DFT results

amorphous InGaZnO_x (In/Ga/Zn molar ratio 1/3/2), O atom (bonded to 1 In, 2 Ga and 1 Zn; 2.96 Å from the defect) at an O vacancy holding one H (charge +1; as H on metal; the missing O was bonded to 2 In and 1 Ga; nearest metals Ga at 1.8 Å, In at 2.1 Å, In at 2.2 Å, Ga at 3.1 Å and Ga at 3.2 Å) by r2SCAN meta-GGA (remark: such values missed their lab check; a learned potential made the glass) => electric quadrupole coupling constant C_Q of the O-17 nucleus -1.44 MHz, electric field gradient asymmetry parameter 0.37
amorphous InGaZnO_x (In/Ga/Zn molar ratio 1/3/6), Zn atom (bonded to 4 O; to 5 O without the defect; 2.11 Å from the defect) at an O vacancy holding two H (charge +2; as one H on metal and a hydroxyl; the missing O was bonded to 1 Ga and 3 Zn; nearest metals Ga at 1.8 Å, Zn at 2.1 Å, Zn at 2.3 Å, Zn at 2.8 Å and Zn at 3.3 Å) by r2SCAN meta-GGA (remark: such values missed their lab check; a learned potential made the glass; the structure isn't a minimum in HSE06) => ⁶⁷Zn quadrupole coupling C_Q (eQV_zz/h) 26.8 MHz, electric field gradient asymmetry parameter 0.75
Gd-substituted polar orthorhombic ZrO2 with Gd on 6.25% of cation sites and 1.56% of the O sites vacant to compensate it, (111) film at -1% biaxial strain, one quasi-random Zr30Gd2O63 cell by r²SCAN+rVV10 (remark: not checked against measurements) => unit-cell edge length a 5.250 Å, lattice parameter b 5.068 Å, c-axis lattice constant 5.124 Å
HfZrO4 in Pc, interstitial N, polar orthorhombic phase, Hf and Zr in alternate (001) planes, charge -2, spin 1/2, about C1 symmetry, nucleus: Zr with 7 O at 2.08 to 2.49 Å and 1 N at 2.27 Å, 2.27 Å from the atom with the most spin by PBEsol on HSE06 geometries (remark: this charge is never the stable one; the isotropic part is numerically unsure by about 3 MHz; the isotropic part lacks core polarization) => isotropic hyperfine parameter a for zirconium-91 9.84 MHz
bare Mo(110), intact adsorbed H2O, coverage 0.89 per nm² by r²SCAN on r²SCAN+rVV10 geometries (remark: at best metastable, as a reacted form is lower) => adsorbate-modified work function 4.12 eV
reaction TaBr5(g) + 9/2 SiH3N(CH3)2(g) → TaSi2(s) + 9/2 CH3NCH2(g) + 5/2 SiBr2(g) + 9 H2(g) by rev-vdW-DF2 (remark: this method missed its lab check, putting depositions too far uphill) => electronic energy of reaction 8.26 eV, reaction free energy at 200 °C with each gas at 1 bar 0.64 eV, reaction free energy at 300 °C with each gas at 1 bar -0.70 eV, reaction free energy at 400 °C with each gas at 1 bar -2.06 eV
gaseous WBr2⁻, sextet, anion of: tungsten dibromide by ωB97X-D3(BJ) (remark: a ground state's spin is unsure) => Hirshfeld charge of the tungsten atom -0.11 e, Hirshfeld atomic charge of each Br -0.45 e, Hirshfeld Nα − Nβ for the W atom 4.64, Hirshfeld spin population on each Br atom 0.18
amorphous Ru50Zr50 with one Zr atom replaced by Cu, mean over sites by PBEsol on r²SCAN geometries (remark: not checked against measurements; a learned potential made the glass; only 1 site gave a value; sites were chosen for an easy hop of the host's atom) => solute–vacancy binding energy for an adjacent Zr vacancy (positive = attraction) -0.14 eV, activation barrier for a jump into an adjacent vacant Zr site 0.37 eV
bare amorphous Al2O3, reaction Al(acnac)* + Hacnac(g) → Al(acnac)2* + H* (on O) (acnac = 4-iminopent-2-en-2-olate) at a top Al atom (originally bonded to 3 O), 1.11 nm² cell by r²SCAN+rVV10 (remark: not checked against measurements; a state may be metastable; crowded by its periodic images; one patch of a glass that a learned potential made) => ligand-uptake reaction energy -2.13 eV
gas-phase dissociation Co(MeCp)H → Co(MeCp) + H by B2GP-PLYP-D3(BJ)//ωB97X-D3(BJ) (remark: not checked against measurements) => 0 K bond dissociation energy 2.66 eV
diamond C(111):H surface (one H per top-layer C), band of the symmetric Si-C stretch of CH3 bonded to Si (one mode per cell) at the reacting site after the step C-H* + SiMe3(NMe2) → C-SiMe3* + HNMe2, 0.9 nm² cell by rev-vdW-DF2 (remark: the product may have lower forms) => mean length of the bonds involved in the stretch 1.910 Å
monoclinic HfO2 in P21/c, interstitial Ru, net spin 2 μB at charge +4 and 1 μB at charge +3 by DD-r²SCAN (remark: an unsure charge correction) => trap level Et − Ev (+4/+3) 1.38 eV, trap depth Ec − Et (+4/+3) 5.20 eV